Calculated properties

crystal, space group, theory, result
HgC4N2H4Cl2, C2/m, r2SCAN+rVV10, largest phonon frequency in the Brillouin zone 3192 cm-1; average phonon wavenumber 912 cm-1; θD (from mean phonon frequency) 1750 K; maximum phonon gap 1555 cm-1; zero-point energy (ZPE) 169.6 meV/atom; constant-volume specific heat capacity at 298 K 0.451 J/g·K
C6H6Li2O6, C2/m, r2SCAN+rVV10, largest phonon frequency in the Brillouin zone 3567 cm-1; highest zone-centre LO frequency 3567 cm-1; average phonon wavenumber 944 cm-1; θD (from mean phonon frequency) 1811 K; maximum phonon gap 1466 cm-1; zero-point energy (ZPE) 175.6 meV/atom